Computed values

1. α-cristobalite SiO2(101) with 4.9 NH2 per nm², reaction N-H* + AlMe2(OiPr) → N-AlMe(OiPr)* + CH4 (first ligand exchange), 1.63 nm² cell: transition-state theory on RPBE//r²SCAN+rVV10 (remark: r2SCAN+rVV10 missed its lab check on barriers; the surface is metastable, as it has a lower form) log10[k(100 °C)/s⁻¹], starting from the adsorbed state -6.9, log10[k(200 °C)/s⁻¹], starting from the adsorbed state -2.9, log10[k(300 °C)/s⁻¹], starting from the adsorbed state -0.3, log10[k(400 °C)/s⁻¹], starting from the adsorbed state 1.5